DFT results

Ca3Cu2Al7 (R-3m) by r²SCAN → plasma frequency 4.68 eV, rms Fermi velocity 6.60 ×10⁵ m/s, resistivity times mean free path 16.1 ×10⁻¹⁶ Ω m², lowest plasma frequency 3.42 eV, highest plasma frequency 5.19 eV, resistivity times mean free path along best axis 13.7 ×10⁻¹⁶ Ω m²
Ca2Pt3Al4Ge (P-4m2, no. 115) by r²SCAN → wavelength (dip in reflectance) 720 nm, reflectance (dip in reflectance) 63 %
La2RhGe3 (Pmm2, no. 25) by r²SCAN → resistivity times mean free path along worst axis 50.7 ×10⁻¹⁶ Ω m²
alpha-CaAlF5 (C2/c) by r²SCAN → mean electron effective mass 0.58 m_e